Calculated properties

formula & symmetry & system & theory & remark & result \\
\hline
missing oxygen atom in amorphous In-Al-Zn oxide with In, Al and Zn in the atomic ratio 3:1:2 & - & - & DD-PBE0 & a learned potential made the glass; not checked against measurements & site-to-site standard deviation of the minimum single-hop vacancy migration barrier, q = +2 0.23 eV \\
Rh & Fm-3m & solute Si on the (111) surface, unreconstructed, with the B step (close-packed, with a triangular microfacet), on the vicinal (332) surface with terraces 12.3 Å wide, one Si per 8.0 Å of step, relative to Si in place of a top-layer Rh atom in the terrace's middle & PBEsol & not checked against measurements & site energy for substitution of a step-edge Rh atom -0.42 eV; site energy for substitution of a top-layer Rh atom at the foot of the step 0.32 eV; energy of the adatom site at the step, with the extra Rh atom at its bulk chemical potential -0.08 eV; site energy as a terrace adatom (extra Rh atom referenced to the bulk) 0.80 eV \\
baddeleyite-type hafnium(IV) oxide & - & substitutional In on the Hf site complexed with substitutional C on the O site, most stable geometry for each charge state & HSE06 & the pair may not be bound; its two charges lie on unlike sites or axes; not checked against measurements & (0/3−) level relative to the valence band maximum 3.28 eV; ∂(ε(0/-3) − E$_{VBM}$)/∂P 15 meV/GPa; d(E$_C$ − E$_T$)/dp, 0/-3 level -15 meV/GPa \\
Al8SbAs7 & F-43m & interstitial C, an ordered alloy & r²SCAN & the spin is unsure; a lower state may be missing & number of unpaired electrons in the +1 charge state 1; number of unpaired electrons in the 0 charge state 2; number of unpaired electrons in the -1 charge state 1; number of unpaired electrons in the -2 charge state 0.0; local magnetic moment on the C atom in charge state +1, within its PAW sphere 0.38 Bohr magnetons; local magnetic moment on the C atom in charge state 0, within its PAW sphere 0.44 Bohr magnetons \\
breakup of surface-bound HCOOH into adsorbed HCO and OH fragments on the (10-15) face of ruthenium already carrying 8.9 CO per square nanometer & - & lateral cell area: 1.35 nm² & harmonic transition-state theory on optB88-vdW//rev-vdW-DF2 & the same calculation in rev-vdW-DF2 missed its lab check on clean surfaces' barriers; the layer rearranges into a higher form than its reference, and a lower one may exist; the barrier may be too high, as the path starts above the reactants' lowest state; the search may have missed a lower arrangement of the layer & log10(k$_1$/s⁻¹), forward step, T = 200 °C 1.1; log10(k$_1$/s⁻¹), forward step, T = 300 °C 3.0; log10(k$_1$/s⁻¹), forward step, T = 400 °C 4.3; log10 of the reverse rate coefficient in s⁻¹ per surface site at 300 °C, for unit coverages of the reacting species 1.3 \\
bare W(110) slab & - & surface W atom (bonded to 10 W, and to S of the adsorbate; level with the adsorbate-free surface's top heavy atom; one of 2 alike) beside intact adsorbed BuSH, θ = 0.88 nm⁻² & r2SCAN+rVV10 & at best metastable, as a reacted form is lower & minimum W–W bond length 2.70 Å; maximum W–W bond length 3.20 Å; d(W–S_ads) 2.42 Å \\
added bromine atom in amorphous TaN & - & mean across supercells, equilibrium occupancy θ = 0.5 at the most stable site, ideal Br$_2$ gas & RPBE on rescaled r2SCAN geometries & not checked against measurements; a site's energy may be too low, if the glass itself settled; a most stable site has a host atom moved to another place, and a lower one may have been missed; a cell of the glass isn't fully settled; a learned potential made the glass & decimal logarithm of the gas-phase pressure in bar at 25 °C 29.9; decimal logarithm of the gas-phase pressure in bar at 100 °C 25.8; decimal logarithm of the gas-phase pressure in bar at 400 °C 18.4 \\
amorphous In-Ga mixed oxide with a molar In-to-Ga ratio of 1:1 & - & In atom (neighbours O at 2.06, 2.10, 2.15, 2.17 and 2.29 Å; nearest metal Ga at 2.96 Å; 3.76 Å from the defect) at an O vacancy (charge +2; the missing O was bonded to 3 Ga; nearest metals Ga at 2.0 Å, Ga at 2.2 Å, Ga at 2.3 Å, Ga at 3.2 Å and In at 3.5 Å) & LAK ΔSCF on r2SCAN geometries & not checked against measurements; a learned potential made the glass; without the cell's charged background, about 0.2 eV higher per unit of positive charge & ΔBE(In 3d) relative to the In mean in the defect-free film 0.20 eV \\
amorphous Ga-Zn mixed oxide with a molar Ga-to-Zn ratio of 5:1 & - & Ga atom (bonded to 5 O; 3.51 Å from the defect) at interstitial H (charge -1; as a hydroxyl; nearest metals Zn at 2.5 Å, Ga at 2.5 Å, Ga at 2.6 Å, Ga at 2.6 Å and Ga at 2.8 Å) & r²SCAN & not checked against measurements; a learned potential made the glass; metals trap two of the electrons; without the cell's charged background, about 0.2 eV higher per unit of positive charge; with the core hole its sign may differ & Ga 1s binding energy shift without final-state effects, relative to the Ga average in the defect-free film -0.27 eV; initial-state chemical shift of the Ga 1s XPS binding energy from the same atom's defect-free value -0.13 eV \\
InGaZnO$_4$ (indium gallium zinc oxide) & P2/m & substitutional Si on the Ga site complexed with substitutional N on the O site, ordered cations, at the O site with nearest neighbours 2 Ga + 2 Zn (d$_{avg}$ = 2.03 Å), spin moment 1 μB in the +1 charge state and 0 μB in the 0 charge state & HSE06 & - & mass-weighted atomic displacement between the relaxed +1 and 0 charge states 4.03 amu^½ Å; max. atomic displacement, +1/0 0.40 Å \\
CH3 adsorbed on Co/Si-terminated CoSi(100) precovered with 1.3 iPr-amd per nm² & - & 1.56 nm² cell, iPr-amd: N,N'-diisopropylacetamidinate & rev-vdW-DF2 & - & shortest adsorbate-to-substrate C–Si bond distance 1.94 Å; shortest adsorbate-to-substrate C–Co bond distance 2.33 Å; shortest adsorbate-to-substrate H–Co bond distance 1.82 Å; longest C-H bond length in the adsorbate 1.15 Å \\
clean wurtzite ZnO(10-10) & - & ordered monolayer of the carboxylic acid C19H38O2 (R-COOH → RCOO* + H*, R = octadecyl, H* on a surface anion), 4.47 molecules per square nanometre, with 3 in the computational cell & optB88-vdW on rev-vdW-DF2 geometries & not checked against measurements & grafting energy per molecule from the vapour onto the ungrafted surface (favourable when negative) -4.15 eV \\
α-quartz silicon(IV) oxide & P3$_2$21 & substitutional P on the Si site complexed with substitutional B on the Si site, total spin moment of 0 μB in the 0 charge state and 1 μB in the -1 charge state, with a metastable structure in the 0 charge state & r²SCAN & one charge is never the lowest (negative U); such values missed their lab check & E(q = 0, R$_{eq}$ of q = -1) − E(q = 0, R$_{eq}$ of q = 0) 3.52 eV; Huang–Rhys S of the final charge state 0 after a vertical transition at the geometry of charge state -1 80; accepting-mode phonon energy ħΩ for charge state 0, along the 0/-1 configuration coordinate 41 meV; accepting-mode phonon energy ħΩ for charge state -1, along the 0/-1 configuration coordinate 43 meV; emission linewidth at 0 K for hole capture by the -1 charge state 0.81 eV \\
TiSi (titanium monosilicide) & Pnma & Ir diffusing by the vacancy mechanism, replacing silicon, paired with a silicon vacancy, with b < c < a & RPBE on r2SCAN geometries & the same calculation in r2SCAN missed its lab check; an upper bound & extrinsic diffusion activation energy (fixed vacancy concentration) 2.38 eV \\
zinc-blende gallium monoarsenide & F-43m & substitutional Te on the As site complexed with a Ga-on-As antisite defect, most stable geometry for each charge state & r²SCAN & - & lowest eigenvalue of the elastic dipole tensor in charge state 0 (positive for lattice expansion) 3.5 eV; intermediate eigenvalue of the elastic dipole tensor in charge state 0 (positive for lattice expansion) 9.5 eV; P$_1$ in the 0 charge state (elastic dipole principal values ordered P$_1$ ≥ P$_2$ ≥ P$_3$, positive for dilatation of the crystal) 10.0 eV \\
Cr(CO)$_6$ precursor or reactant on an unpassivated monoclinic ZrO$_2$(-111) surface & - & adsorbed without dissociation, 0.75/nm² & ωB97M-V//r2SCAN+rVV10 & not checked against measurements & adsorption energy (negative if bound) -1.29 eV \\
wurtzite aluminium nitride & P6$_3$mc & substitutional Mg on the Al site complexed with substitutional C on the N site, most stable geometry for each charge state & HSE06 & not checked against measurements & change in defect formation energy at -1.5% volumetric strain under hydrostatic deformation, charge state -1, Fermi level at the VBM 172 meV; change in defect formation energy at +1.5% volumetric strain under hydrostatic deformation, charge state -1, Fermi level at the VBM -173 meV; strain-induced shift in formation energy under -2% in-plane biaxial strain on (001), q = -1, E$_F$ = E$_{VBM}$ 690 meV; strain-induced shift in formation energy under +2% in-plane biaxial strain on (001), q = -1, E$_F$ = E$_{VBM}$ -698 meV; change in defect formation energy at -1% strain under uniaxial stress along [100] for charge state -1, most favorable orientation, Fermi level at the VBM 126 meV; change in defect formation energy at +1% strain under uniaxial stress along [100] for charge state -1, most favorable orientation, Fermi level at the VBM -128 meV \\
elementary step SiH$_3$CH$_3$* → SiH$_2$CH$_3$* + H* on the Si-terminated (10-12) surface of NbSi$_2$ at a preadsorbed Si coverage of 13.7 nm⁻² & - & lateral cell area: 1.53 nm² & harmonic transition-state theory on RPBE//rev-vdW-DF2 & the layer has a lower arrangement that the search missed; the reactant is unbound in this method, so this means little & log10(k$_1$/s⁻¹), forward step, T = 200 °C 3.0; log10(k$_1$/s⁻¹), forward step, T = 300 °C 4.4; log10(k$_1$/s⁻¹), forward step, T = 400 °C 5.5 \\
a shorted capacitor of polar (Pca21) ZrO2 (001) between W(110) electrodes & - & 8 cation planes thick, bcc W strained to fit the film, abrupt single-domain model, polarization counted from cubic fluorite, with 1/2 F added for each outermost cation at its top interface, polarized away from the top interface & r2SCAN+rVV10 & not checked against measurements; includes any change in the interface's reconstruction & energy change from the stoichiometric interface (relative to F2 at 0 K, uncorrected) -4.14 eV per F added \\
first transition state of OH⁻-induced aqueous scission of the Si-Si bond in Si(SiH$_3$)(OH)$_2$-SiH$_3$, a silicon cluster model & - & 4 further explicit waters, etchant at 1 mol/L, associative path; at this point: Si-O forms & B3LYP-D4/C-PCM & - & Si–Si distance to the leaving group 2.347 Å; magnitude of the unstable-mode frequency 102 cm^-1; forming Si–O bond distance 2.370 Å; angle between the forming bond and the leaving-group bond 79 degrees \\
clean anatase-TiO$_2$(101) slab & - & surface Ti atom (bonded to 5 O, and to F of the adsorbate; 0.5 Å below the adsorbate-free surface's top heavy atom; one of 2 alike) beside reacted NF3 (split into NO (with O from the slab, with no bond to the surface) and 3 × F (on Ti)), θ = 0.86 nm⁻² & r2SCAN+rVV10 & other products may be lower & shortest Ti–O bond length 1.82 Å; maximum Ti–O bond length 2.11 Å; d(Ti–F_ads) 1.81 Å \\
ligand-exchange pathway from TaI$_5$ + GeH$_4$ to TaHI$_4$ + GeH$_3$I in the gas phase & - & - & ωB97M-V//ωB97X-D3(BJ) & not checked against measurements & ΔH of reaction at 298 K 12.9 kJ mol⁻¹; reaction free energy ΔG at 100 °C and 1 bar 1.1 kJ mol⁻¹; reaction free energy ΔG at 200 °C and 1 bar -2.5 kJ mol⁻¹; reaction free energy ΔG at 300 °C and 1 bar -6.2 kJ mol⁻¹; reaction free energy ΔG at 400 °C and 1 bar -9.9 kJ mol⁻¹ \\
β-Si$_3$N$_4$(10-10) surface with NH$_2$ and NH densities of 4.5 and 4.5 per nm², after 6.0 HCl per nm² were adsorbed & - & A = 1.32 nm² per surface cell & r2SCAN+rVV10 & - & mean Bader charge (added Cl held by hydrogen bonds alone) -0.79 e \\
the reaction cyclo[CH(SiI)CHCHCHCH]* → (Cp)* + SiI* on Ni/Si-terminated NiSi(010) (axes b < a < c) & - & - & rev-vdW-DF2 & not checked against measurements & reaction energy for separately adsorbed reactants and products -0.27 eV \\
B diffusion along the Σ11 (113)[1-10] symmetric tilt grain boundary in fcc Ir & - & - & PBEsol & the same calculation in r2SCAN missed its lab check & relative energy of substitutional B, referenced to the most stable B state there 1.03 eV; relative energy of interstitial B, referenced to the most stable B state there 0.00 eV \\
H-Ge(111) surface with each top Ge atom singly terminated & - & etch step (*Ge)SiCl3 + H2O(g) → *GeH + SiCl3(OH)(g) (H2O breaking the last Si-Ge back bond), 1.25 nm² slab model & transition-state theory on RPBE//r2SCAN+rVV10 & r2SCAN+rVV10 missed its lab check on barriers & log10 of the forward rate per vacant site (s⁻¹) from the gas at a reactant partial pressure of 1 Torr and 25 °C -24.3; log10 of the forward rate per vacant site (s⁻¹) from the gas at a reactant partial pressure of 1 Torr and 250 °C -13.0; log10 of the forward rate per vacant site (s⁻¹) from the gas at a reactant partial pressure of 1 Torr and 600 °C -6.8 \\
periclase (magnesium monoxide) & - & Fe in an interstitial position, in the lowest-lying minimum on its diffusion path & PBEsol & a rival form or path lies close; not checked against measurements & relaxation volume in charge state 0 27.9 Å³ \\
detachment of acac from SiH$_3$ in SiH$_3$OC(CH$_3$)(CHC(CH$_3$)(O))* on Pt(111), with both fragments remaining adsorbed & - & acac: acetylacetonate & harmonic transition-state theory on r2SCAN+rVV10//rev-vdW-DF2 & the same calculation in rev-vdW-DF2 missed its lab check on barriers; a lower, chelated state may have been missed; the path may rise further; it probably has a faster way to split; only an estimate, as no saddle converged; further bonds break past the saddle & log10(k$_1$/s⁻¹), forward step, T = 200 °C 11.9; log10(k$_1$/s⁻¹), forward step, T = 300 °C 12.0; log10(k$_1$/s⁻¹), forward step, T = 400 °C 12.1 \\
4H-carborundum & - & H in an interstitial position complexed with substitutional S on the C site, at the k site of C, total magnetic moment 0 μ_B for q = +3 and 1 μ_B for q = +2 & r²SCAN & it has rearranged away from the named sites; one charge is never the lowest (negative U); the pair isn't bound at some charges & mass-weighted atomic displacement between the relaxed +3 and +2 charge states 1.78 amu^½ Å; max. atomic displacement, +3/+2 1.08 Å \\
h-BN & P63/mmc & Si on B's site next to Si on B's site, at the measured lattice, charge 0, atom: N with 1 B at 1.43 Å and 2 Si at 1.64 to 1.75 Å, 1.6 Å from the defect & r2SCAN ΔSCF & such values missed their lab check & ΔE$_B$(N 1s) relative to the perfect crystal -0.70 eV; initial-state N 1s binding-energy shift with respect to the pristine crystal -0.53 eV; final-state contribution to the N 1s core-level shift relative to the perfect crystal -0.17 eV \\
buckled-dimer Si$_{0.5}$Ge$_{0.5}$(100)p(2×2) surface without adsorbates & - & F atom (in FN; bonded to N) of reacted NF3 (split into FN (on Ge and Si), F (on Si) and F (on Ge)), θ = 0.82 nm⁻² & r2SCAN+rVV10 & one random arrangement of the alloy; other products may be lower & d_F-N 1.48 Å; Δz above the uppermost heavy atom of the adsorbate-free surface 1.2 Å \\
AbC AbC-stacked ZrSSe/PtSe$_2$ heterobilayer with ZrSSe on top, ordered Se-Zr-S from the bottom & - & sites labeled bottom to top, uppercase for anions and lowercase for cations, strained to the same lattice parameter & optB86b-vdW & not checked against measurements & valence band edge referenced to the upper vacuum level -5.644 eV; E$_{CBM}$ − E$_{vac}$ (top side) -5.335 eV \\